Computed values

When the point defect Na_{Cd} in CdInF3 [#129] is calculated with a hydrogen-like model (on r2SCAN+rVV10's band mass) (remark: a hydrogen-like estimate), the dopant acceptor level above the valence-band top is 0.03 eV and the defect's deepest level, from the nearer band edge is 0.03 eV. We ran r2SCAN, against HSE06's band edges on the point defect Ga_{Ge} in GeO2 [#205] and found that its dopant acceptor level above the valence-band top is 0.92 eV and its defect's deepest level, from the nearer band edge is 0.92 eV. When the point defect N_{O} in MgAu2HfO4 [#15] is calculated with r2SCAN, against HSE06's band edges, the dopant acceptor level above the valence-band top is 0.33 eV and the defect's deepest level, from the nearer band edge is 0.33 eV. When the point defect Be_{B} in CdAlBS4 [#82] is calculated with r2SCAN+rVV10, against HSE06's band edges, the dopant acceptor level above the valence-band top is 0.63 eV and the defect's deepest level, from the nearer band edge is 0.63 eV. When Si on P's site in Al13AsP10S3 [P3] is calculated with r2SCAN+rVV10, against HSE06's band edges, the dopant acceptor level above the valence-band top is 0.87 eV and the defect's deepest level, from the nearer band edge is 0.87 eV. When P on S's site in CuBS2 [I-42d] is calculated with r2SCAN, against HSE06's band edges, the dopant acceptor level above the valence-band top is 1.18 eV and the defect's deepest level, from the nearer band edge is 1.18 eV. We ran r2SCAN, against HSE06's band edges on Li on Mg's site in Mg3ZnO4 [Pmmm] and found that its dopant acceptor level above the valence-band top is 0.77 eV and its defect's deepest level, from the nearer band edge is 0.77 eV. When the point defect Al_{Si} in SiSe2 [#33] is calculated with r2SCAN, against HSE06's band edges, the dopant acceptor level above the valence-band top is 0.65 eV and the defect's deepest level, from the nearer band edge is 0.65 eV. We ran r2SCAN+rVV10, against HSE06's band edges on the point defect P_{S} in AgCuAl2S4 [#82] and found that its dopant acceptor level above the valence-band top is 1.36 eV and its defect's deepest level, from the nearer band edge is 1.36 eV. We ran r2SCAN, against HSE06's band edges on the point defect Na_{Ca} in CaLaHgAuO4 [#10] and found that its dopant acceptor level above the valence-band top is 0.79 eV and its defect's deepest level, from the nearer band edge is 0.79 eV. When the point defect As_{Se} in Sr3SnSe4 [#65] is calculated with r2SCAN+rVV10, against HSE06's band edges, the dopant acceptor level above the valence-band top is 0.63 eV and the defect's deepest level, from the nearer band edge is 0.63 eV. We ran r2SCAN, against HSE06's band edges on the point defect Sb_{Te} in wurtzite BeTe and found that its dopant acceptor level above the valence-band top is 0.28 eV and its defect's deepest level, from the nearer band edge is 0.28 eV.